Computed values

CsCl-type ScAl(110) with one H adatom per surface cell, 128 Å² surface cell by r2SCAN (remark: the bare face reconstructs in this cell) => average Al-H bonding distance, added atoms to substrate atoms 1.91 Å, average Sc-H bonding distance, added atoms to substrate atoms 2.04 Å
Al-terminated (100) surface of CsCl-type RuAl with one H adatom per supercell, 142 Å² surface cell by r2SCAN => average Al-H bonding distance, added atoms to substrate atoms 1.62 Å
Al-terminated C2/m CuAl(001) with one adsorbed H atom per cell, cut with its top layer 0.22 Å above the next (Al) layer, termination variant 1, 146 Å² surface cell, cell with β = 125° by r2SCAN (remark: the bare face reconstructs in this cell) => average Al-H bonding distance, added atoms to substrate atoms 1.59 Å
Al-terminated CsCl-type NiAl(100) with 7.6 H atoms per nm², deposited at random and annealed, mean of 2 samples, 131 Å² surface cell by r2SCAN => average Al-H bonding distance, added atoms to substrate atoms 1.69 Å, average Ni-H bonding distance, added atoms to substrate atoms 1.56 Å